Compound & Case & Method & Metastable transition level (+4/+3) above Ev [eV] & Metastable double donor level (+2/+1) above Ev [eV] & Metastable donor level (+1/0) above Ev [eV] & Metastable acceptor ionization energy (0/-1) [eV] \\
\hline
m-HfO2 & nitrogen–titanium complex (N_O–Ti_Hf) & DFT (r2SCAN) & 0.04 & 1.22 & 1.10 & 1.02 \\